Calculated properties

AgGaTe2 in I-42d, Ti substituting for Ga, 1 in 8 by DFT (PBEsol) => calculated gap between filled and empty levels 0.000 eV
Cu2NbTi in P2/m, (100)-oriented surface, 9.6 Å film by PW91 => calculated band gap 0.0 eV
TiS in P-6m2, (11-20)-oriented surface, 9.8 Å film by BLYP => work function 3.4 eV
AlIn2N3 in P3m1, C on the N site (C_N) (site 1 of 6), 16.7% C by DFT-LDA (remark: doubtful) => net spin moment of the cell 0.318 μB, largest spin moment on one atom 0.271 μB
zinc-blende AlAs, (110)-oriented surface, 18.1 Å film by r2SCAN meta-GGA => electron affinity 4.4 eV; vs experiment: AlAs (zincblende, F-43m): electron affinity 3.51 eV (298 K)
ZnCdTe2 in P-4m2, neutral Zn-on-Te antisite (Zn_Te), 32-atom cell, from the pure elements by r2SCAN+SOC (remark: doubtful: it includes the strain energy of another functional's geometry) => defect formation energy 3.2 eV
SnO in Pmn2_1, 2D sheet, 1 layer by DFT-LDA (remark: doubtful) => mean electron mass 0.54 m_e
Hf2NP in R-3m by PET-OMat-S (machine-learned potential) => energy of formation -1.4 eV/atom
rock-salt InN in Fm-3m, neutral In vacancy defect (Vac_In), 32-atom cell by PBE+D3(BJ) (remark: doubtful) => density of states within about 0.4 eV of the Fermi level 0.388 states/eV per atom
inverse perovskite SnCa3O, neutral Sn vacancy defect (Vac_Sn), 35-atom cell by DFT (PBEsol) => mean outward shift of the defect site's first shell of neighbours 0.053 Å, largest shift of a host atom 0.065 Å
CdSbS2Br in C2/m by HSE06 hybrid DFT => calculated widest gap near the Fermi level 2.278 eV, calculated gap between filled and empty levels 2.278 eV
RuCoSi2 in P4/mmm, (110) surface, 4.1 Å film by RPBE => work function 4.7 eV
HgZnCs4Cl8 in Pm by DFT (PBEsol) (remark: doubtful) => hole mass (harmonic mean over directions) 1.241 m_e
ZrHfCN in R3m, neutral interstitial C (C_i), 28-atom cell by DFT (PBEsol) => density of states within about 0.4 eV of the Fermi level 0.238 states/eV per atom
galena (PbS) in Fm-3m, (110) surface, 8.5 Å film by DFT (PBE) => calculated band gap 1.4 eV; vs experiment: bulk PbS (cubic, Fm-3m): band gap 0.41 eV (298 K)
CsNC in Amm2, (010)-oriented surface, 14.4 Å film by DFT (PBEsol) => electron affinity 1.5 eV